Computed values

a-In-Ga-Zn-O (In:Ga:Zn = 2:3:1) containing an H_i defect / HSE06 (remark: a learned potential made the glass; the activation energy is too high, to judge by measurements) / standard deviation over samples of the long-range migration barrier from the deepest site (charge +1): 0.10 eV